First-principles data

Mo(110) with a terrace Cl coverage of 5.4 nm⁻², etch step *MoCl3 + *Cl → MoCl4(g) (the Mo is an adatom, and takes Cl from the terrace), surface area of 1.12 nm² per cell by RPBE//r2SCAN+rVV10 (remark: not checked against measurements; a structure isn't fully relaxed; its electronic state is in doubt) -> ΔE$_{r}$ for forming the adsorbed products, before they desorb -0.33 eV
amorphous SiO2 with 4.1 OH per nm², reaction O-[C4H12NSi]* + Ru(EtCp)2 → O-Ru(EtCp)* + [C4H12NSi]EtCp (Ru(EtCp)2 = bis(ethylcyclopentadienyl)ruthenium) at a full inhibitor layer of bis(dimethylamino)dimethylsilane (bound by SiMe2(NMe2)2 + H* → SiC4H12N* + C2H7N; 2.1 per nm²), less one molecule per cell,, 1.45 nm² cell by rev-vdW-DF2//r2SCAN+rVV10 (remark: not checked against measurements; one patch of a glass that a learned potential made; the reference layer relaxed to a lower form; the slab has a lower form) -> adsorbed-product state energy with respect to the isolated reactants 2.35 eV, reaction energy from the separated reactants to the separated products 3.45 eV
CH$_{3}$N* ⟶ CH$_{3}$* + N* at the Al-terminated (110) facet of γ-phase TiAl by RPBE//rev-vdW-DF2 (remark: not checked against measurements) -> Δ$_{r}$E for separately adsorbed species -0.73 eV
CCHCHCHC* dissociation to CCHCCHC* + H* at the (111) surface of nickel by optB88-vdW//rev-vdW-DF2 (remark: not checked against measurements) -> Δ$_{r}$E for separately adsorbed species 0.84 eV
hydrogen transfer from CH$_{2}$CH* to the Sc/Si-terminated ScSi(010) surface (c < a < b axis convention) to give C$_{2}$H$_{2}$* and H* by optB88-vdW//rev-vdW-DF2 (remark: not checked against measurements; the program warned about an electronic state) -> Δ$_{r}$E for separately adsorbed species 0.15 eV
reaction IrO(MeCp)* → Ir(MeCp)* + O* on Ir(111) by rev-vdW-DF2 (remark: this method puts whole depositions too far uphill) -> Δ$_{r}$E for separately adsorbed species -0.25 eV
the reaction cyclo[C(CH2CH3)CH2CH2CHCH]* → EtCpH* + H* on Ru(10-15), EtCpH: 1-ethylcyclopentadiene by RPBE//rev-vdW-DF2 (remark: not checked against measurements) -> Δ$_{r}$E for separately adsorbed species -0.34 eV
a-HfO$_{2}$ with a surface OH coverage of 6.7 per nm², reaction O-H* + Hf(MeCp)2Me(OMe) → O-Hf(MeCp)2(OMe)* + CH4 (Hf(MeCp)2Me(OMe) = methoxo(methyl)bis(methylcyclopentadienyl)hafnium) at a full inhibitor layer of acetylacetone (enol) (bound by Hacac + OH* → C5H7O2* + H2O; 3.3 per nm²), A = 1.19 nm² per cell by rev-vdW-DF2//r2SCAN+rVV10 (remark: not checked against measurements; a surface atom is drawn up, over an unknown barrier; one patch of a glass that a learned potential made) -> adsorbed-product state energy with respect to the isolated reactants 0.20 eV
the reaction CH3C(C)N* → CH3CC* + N* on Co(0001) by rev-vdW-DF2 (remark: not checked against measurements) -> Δ$_{r}$E for separately adsorbed species -0.26 eV
amorphous As2Se3, reaction As-As + H2O → As-OH + H-As of one molecule with one As-As bond, at one 2.57 Å bond picked as typical, with the attacked As bonded to 2 Se and 1 As, and the leaving As to 2 Se and 1 As at angles of 96° and 97° to the bond by PBE0-D3(BJ) on r2SCAN+rVV10 geometries (remark: the same calculation in r2SCAN+rVV10 missed its lab check on reaction energies; a learned potential made the glass) -> reaction energy relative to the gas-phase molecule and the pristine glass (negative = exothermic) 0.81 eV
surface reaction CH$_{3}$CH$_{2}$OH* + F* ⟶ CH$_{3}$CH$_{2}$O* + HF* on the Rh(111) slab by rev-vdW-DF2 (remark: not checked against measurements) -> Δ$_{r}$E for separately adsorbed species -0.03 eV
the reaction P2* → 2 P* on Si-terminated NbSi2(10-12) by rev-vdW-DF2 (remark: not checked against measurements; the surface itself rearranges) -> Δ$_{r}$E for separately adsorbed species -0.13 eV
formation of surface-bound cyclopentadienyl and SiH$_{3}$ from adsorbed cyclo[CH(SiH$_{3}$)CHCHCHCH] on the Ni termination of δ-Ni$_{2}$Si(100) (lattice constants b < a < c) by RPBE//rev-vdW-DF2 (remark: not checked against measurements) -> Δ$_{r}$E for separately adsorbed species -0.24 eV
clean TiN (100) facet, reaction [C4H9O3P]H* + MoCl5 → [C4H9O3P]MoCl4* + HCl at a full inhibitor layer of butylphosphonic acid (bound by BuPO3H2 → PC4H10O3* + ½ H2; 5.6 per nm²), less one molecule per cell,, A = 1.78 nm² per cell by rev-vdW-DF2//r2SCAN+rVV10 (remark: not checked against measurements; other bonds change too) -> adsorbed-product state energy with respect to the isolated reactants -0.02 eV
bare W(110), reaction Mo(CO)6 → Mo(CO)5* + CO* at a full inhibitor layer of iodoethane (bound by EtI → C2H4* + I* + ½ H2; 2.7 per nm²), less one molecule per cell,, 1.48 nm² cell by optB88-vdW//r2SCAN+rVV10 (remark: not checked against measurements; other bonds change too; the inhibitors move aside, over an unknown barrier; the reference layer relaxed to a lower form) -> adsorbed-product state energy with respect to the isolated reactants -3.44 eV
surface reaction MoOBr$_{4}$(a) → MoBr$_{4}$(a) + O(a) on the Si termination of hexagonal MoSi$_{2}$(10$\bar{1}$1) by r2SCAN+rVV10//rev-vdW-DF2 (remark: this method puts whole depositions too far uphill; the surface itself rearranges) -> Δ$_{r}$E for separately adsorbed species -0.61 eV
Si(111), with one H on each top Si atom, etch step (*Si)3Si• + ClF3(g) → (*Si)3SiF + ClF2(g) (the dangling bond taking F from ClF3), 1.15 nm² cell by HSE06-D3(BJ)//r2SCAN+rVV10 (remark: not checked against measurements; other bonds change too) -> reaction energy from separated reactants to separated products -3.63 eV, energy of the adsorbed products relative to the separated reactants -3.27 eV
clean NiAl (110) facet, reaction RuCp2 → C10H9Ru* + H* (by C-H scission; RuCp2 = bis(cyclopentadienyl)ruthenium), A = 0.92 nm² per cell by rev-vdW-DF2//r2SCAN+rVV10 (remark: not checked against measurements) -> reaction energy from the separated reactants to the adsorbed products, with the surface annealed -0.39 eV
elementary step SiClF* → SiCl* + F* on the Ru/Si-terminated (110) surface of RuSi in the CsCl structure type by RPBE//rev-vdW-DF2 (remark: not checked against measurements) -> Δ$_{r}$E for separately adsorbed species 0.62 eV
*CH$_{3}$F → *CH$_{3}$ + *F on C54-TiSi$_{2}$(111) (Si-terminated) by RPBE//rev-vdW-DF2 (remark: not checked against measurements) -> Δ$_{r}$E for separately adsorbed species -1.61 eV
Si$_{0.5}$Ge$_{0.5}$(100)-(2×1) with its dimer atoms each bearing one F, etch step (*Ge)(*GeF)(*Si)SiF → the surface without it + SiF2(g) (SiF2 leaving, with its neighbour's F), one Si at the site coordinated before the step to F at 1.59 Å, Si at 2.36 Å and Ge at 2.39 and 2.47 Å, 1.22 nm² simulation cell by HSE06-D3(BJ)//r2SCAN+rVV10 (remark: r2SCAN+rVV10 missed its lab check on desorption; for the first to leave a perfect terrace; one random arrangement of the alloy; other bonds change too) -> overall reaction energy to the desorbed products 3.16 eV
the reaction CH2NH2* → CH2* + NH2* on Al/Co-terminated CoAl(110) by r2SCAN+rVV10//rev-vdW-DF2 (remark: not checked against measurements; the slab's lower magnetic state isn't used) -> Δ$_{r}$E for separately adsorbed species -0.48 eV
the reaction HMe-amd* → Me-amd* + H* on Al/Sc-terminated Al3Sc(111), HMe-amd: N,N'-dimethylacetamidine, Me-amd: N,N'-dimethylacetamidinate by optB88-vdW//rev-vdW-DF2 (remark: not checked against measurements) -> Δ$_{r}$E for separately adsorbed species -0.60 eV
Ti(0001) with 0.8 I per nm² on its terrace, etch step *TiI2 + *I → TiI3(g) (the Ti is an adatom, and takes I from the terrace), 1.19 nm² cell by r2SCAN+rVV10 (remark: not checked against measurements; r2SCAN+rVV10's magnetism here may be an artefact) -> ΔE$_{r}$ for forming the adsorbed products, before they desorb 0.08 eV